Simulation summary

[r2SCAN+rVV10] In₂NpF₄ (P1̄): mean atomic volume = 25 Å³/atom